Calculated properties

compound; space group; system; method; result
C7H7Cl2CuN7; P-1; -; r²SCAN; calculated band gap 0.89 eV
MgCdSe2; I-42d; -; LDA; average volume per atom 26.2 Å^3/atom
SnS2; -; sheet, +3% biaxial strain in its plane; SCAN; "ΔE vs. the undeformed cell 19.64 meV/atom; average in-plane stress (tensile positive) 2.563 N/m"
Ir4Mn; C2/m; -; WC; calculated band gap 0.00 eV